First-principles data

| formula | system | theory | remark | transition level above valence band of Si0.25Ge0.75 (+1/0) [eV] |
|---|---|---|---|---|
| interstitial H near the interface of SiO2 on relaxed Si0.25Ge0.75(001) | within amorphous SiO₂, 2.8 Å off interface 2, attached to 1 Ge in charge state q = +1, to 1 H in charge state q = -1 | TASK | one site in one model; one charge is only metastable; the defect moves or rebonds away from this site; its depth differs with its charge; the same calculation in HSE06 missed its lab check | -0.80 |